Calculations on BaPdGe3 in I4mm, tetragonal with r2SCAN-L yield a DOS within ~0.2 eV of EF of 0.415 states/eV per atom. With DFT (r2SCAN), we obtain for KInCl3 in R3, rhombohedral (-0.5% biaxial strain in the (0001) plane) a lowest optical phonon frequency at Γ (imaginary shown as negative) of 51.14 1/cm, a relative permittivity εr (electronic contribution, averaged over directions) of 3.120 and a n_avg (long-wavelength limit, mean over directions) of 1.766. Calculations on YAgAs in P-6m2, hexagonal with optB88-vdW yield a volume per atom of 21.9 Å³/atom. With DFT (r2SCAN), we obtain for magnesium hexafluorostannate in P312, trigonal a unit cell dimension a of 4.943 Å, a c-axis lattice parameter of 4.709 Å, a theoretical density of 4.284 g cm⁻³ and a mean distance to the closest neighbouring atom of 1.977 Å.